Calculated properties

We ran MACE-MPA-0 (machine-learned potential) on monoclinic ordered Ta₁.₂₅Nb₀.₇₅C [Cm, #8] and found that its polycrystalline shear modulus in the Voigt-Reuss-Hill approximation is 113.0 GPa, its polycrystalline Young's modulus (Hill) is 297.6 GPa and its ν (Hill average) is 0.317.
When tetragonal Sn₄CdTe₅ [I4/mmm, #139] is calculated with r2SCAN meta-GGA, the enthalpy of formation is -0.29 eV/atom.